{"formula": "KLa2Pa2As5", "sg": "No. 166", "case": "(0001) surface plane", "xc": "GGA-PBE", "surface energy σ [J/m2]": 0.43}
{"formula": "TlHf2TiS6", "sg": "No. 189", "case": "(0001) surface plane, differently terminated", "xc": "r²SCAN", "surface energy σ [J/m2]": 0.12}
{"formula": "Li2Ac3Rh7", "sg": "No. 166", "case": "(0001) surface plane, differently terminated", "xc": "r²SCAN", "surface energy σ [J/m2]": 1.13}
{"formula": "LiLu2Os", "sg": "Fm-3m", "case": "(100) surface", "xc": "r2SCAN+rVV10", "surface energy σ [J/m2]": 1.49}